[DFT-r2SCAN] MgBeHfS4 in Pnma: volume = 19.2 Å³ per atom
[DFT-r2SCAN] Pd6B in C2: volume = 14.0 Å³ per atom